## isolated B adatom on Ti(0001)
PBEsol results
remark: not checked against measurements; the adatom is metastable, as it's lower once it enters or rearranges the surface; the program warned about an electronic state
energy of adsorption from the free atom (negative for stable adsorption): -5.977 eV

## a single Si adatom on monolayer 1T-PtSe2
HSE06+D3(BJ)//r²SCAN+rVV10 results
remark: not checked against measurements; the adatom is metastable, as it's lower once it enters or rearranges the surface; D3's coefficients switch near this geometry
energy of adsorption from the free atom (negative for stable adsorption): -2.943 eV

## single Ag atom adsorbed on monolayer 1T-ZrS$_{2}$
HSE06+D3(BJ)//r²SCAN+rVV10 results
remark: the same calculation in r2SCAN+rVV10 missed its lab check on metal adatoms; the program warned about an electronic state; may depend on the cell and k-mesh
energy of adsorption from the free atom (negative for stable adsorption): -1.609 eV

## single Pt atom adsorbed on the H-passivated Ge(100)-2×1 surface with one H per dimer atom
r²SCAN+rVV10 results
remark: this method missed its lab check on metal adatoms; a lower site may have been missed; the adatom is metastable, as it's lower once it enters or rearranges the surface; it has partly or wholly broken a bond of the surface
energy of adsorption from the free atom (negative for stable adsorption): -4.651 eV

## single Pt adatom on Cl-terminated Si(111) (one Cl per surface Si atom)
HSE06+D3(BJ)//r²SCAN+rVV10 results
remark: the same calculation in r2SCAN+rVV10 missed its lab check on metal adatoms; the adatom is metastable, as it's lower once it enters or rearranges the surface; it lies within the top layers, so is no ordinary adatom
energy of adsorption from the free atom (negative for stable adsorption): -4.649 eV

## isolated Cl adatom on Au(111)
RPBE results
remark: not checked against measurements
energy of adsorption from the free atom (negative for stable adsorption): -2.120 eV

## isolated Rh adatom on Fe(100)
r²SCAN+rVV10 results
remark: this method missed its lab check on metal adatoms
energy of adsorption from the free atom (negative for stable adsorption): -5.931 eV

## single Sb adatom on 1L-WSe$_{2}$
HSE06+D3(BJ)//r²SCAN+rVV10 results
remark: not checked against measurements
energy of adsorption from the free atom (negative for stable adsorption): -0.493 eV

## single O adatom on uncoated RuAl(110)
r²SCAN+rVV10 results
remark: not checked against measurements; the slab's magnetism may be an artefact
energy of adsorption from the free atom (negative for stable adsorption): -6.105 eV

## a single W adatom on Ru(0001) with Zr in a quarter of its top layer
PBEsol results
remark: the same calculation in r2SCAN+rVV10 missed its lab check on metal adatoms; the added element's arrangement is assumed
energy of adsorption from the free atom (negative for stable adsorption): -8.207 eV

## isolated Sn adatom on Cu(110)
RPBE results
remark: the same calculation in r2SCAN+rVV10 missed its lab check on metal adatoms
energy of adsorption from the free atom (negative for stable adsorption): -3.494 eV

## isolated B adatom on Nb(110)
RPBE results
remark: not checked against measurements; the adatom is metastable, as it's lower once it enters or rearranges the surface
energy of adsorption from the free atom (negative for stable adsorption): -5.728 eV